- Re2CoSn3 (space group Cmmm): PBEsol+SOC electronic density of states near the Fermi level (within about 0.2 eV) 0.841 states/eV per atom